Calculated properties

According to WC, TlPbCl₃ (thallium lead trichloride) in Pnma has a calculated energy gap of 2.79 eV.
According to PBEsol, Ca8Zn6AlCd in Cmmm has a calculated energy gap of 0.00 eV.